DFT results

[DFT-PBEsol] CdNa2O4Ti (I-4, No. 82): elastic Debye temperature = 322.9 K
[DFT-PBEsol] B2 AsU, Pb on the As site (Pb(As)), sublattice concentration 1/16: substitution energy = 2.56 eV
[DFT-PBEsol] RuO2 (P42/mnm), neutral H interstitial, 24-atom cell: density of states within about 0.4 eV of the Fermi level = 0.634 states/eV per atom
[DFT-PBEsol] KLaNaNbO5 (P4/nmm, No. 129), (100) surface, 5.8 Å thick: surface energy = 0.80 J/m2
[optB88-vdW] Ba2GaPdRh (P4/nmm, No. 129), Rb on the Ba site (Rb(Ba)) (10-fold site), 25% Rb-doped: density of states within about 0.4 eV of the Fermi level = 0.453 states/eV per atom
[hybrid DFT (HSE06)] S2SnSr (Cm, No. 8): computed band gap = 0.87 eV
[DFT (r2SCAN)] AgCu3Te4Ti (I222, No. 23): energy of formation = -0.35 eV/atom
[OFR2] CHfN4Zr4 (I4mm, No. 107), Pb on the Zr site (Pb(Zr)) (site 3 of 4), sublattice concentration 1/20 (remark: doubtful: it includes the strain energy of another functional's geometry): substitution energy = 6.81 eV
[r2SCAN+SOC] Mo2N4TiV (P3m1, No. 156), (11-20) surface, 7.0 Å thick: density of states within about 0.2 eV of the Fermi level = 0.468 states/eV per atom
[DFT (LDA)] TeZr2 (C2/m, No. 12), neutral missing Zr atom (v(Zr)) (next to 5 Te and 8 Zr), 36 atoms per supercell: density of states within about 0.4 eV of the Fermi level = 0.850 states/eV per atom
[TM] Ba3MgO (Pm-3m, No. 221), N on the O site (N(O)), sublattice concentration 1/8: density of states within about 0.4 eV of the Fermi level = 0.955 states/eV per atom
[hybrid DFT (HSE06)] Fe3MnNi3Pt (Imm2, No. 44), (010) surface, 9.0 Å thick: computed band gap = 0.00 eV